Computed values

La2SbI2 (R-3m) by rev-vdW-DF2 => ΔE_f -1.43 eV/atom
lead hafnium oxide Pb2HfO6 (Pbcn), (100)-oriented surface by HSE06, with the vacuum from r2SCAN+rVV10 => ionization energy (HSE06) 9.16 eV, depth of the HSE06 conduction band minimum below the vacuum level 6.80 eV
lanthanum rhodium silicide LaRhSi2 (Cmcm) by r2SCAN+rVV10 => ΔE_f -1.00 eV/atom
silver tetrathioarsenate (Ag3AsS4) (Pmn2_1) by r2SCAN meta-GGA => crystal density 4.84 g/cm³, energy above the convex hull of competing phases -2 meV per atom, cohesion energy 3.06 eV/atom
sodium calcium tantalum oxide Na3Ca2TaO6 (Fddd) by r2SCAN+rVV10 => ΔE_f -2.81 eV/atom
Br/Si3/H slab with electron doping of 12.5×10¹² cm⁻² by LDA (charged gate) => Stark-effect gap shift ΔE_g 33 meV, gate bias 0.637 V, t_CET 1.44 nm
LuI2 (P-3m1) by r2SCAN+rVV10 => ΔE_f -1.23 eV/atom
LiRhO2 (Fd-3m) by r2SCAN meta-GGA => bulk elastic modulus 133 GPa